- bare monoclinic HfO2(-111), surface Hf atom (bonded to 6 O, and to I of the adsorbate; 1.3 Å below the adsorbate-free surface's top heavy atom) beside reacted HI (split into I (on Hf) and H (on O)), coverage 0.76 per nm²: r²SCAN ΔSCF on r²SCAN+rVV10 geometries (remark: its lab check passed, but had no case like this; its calibration, in a metal, may not carry over; other products may be lower; less sure for a transition metal in a compound) Hf 4f7/2 BE (vs. E_vac of the adsorbate-free surface, one-point calibration to experiment) 21.58 eV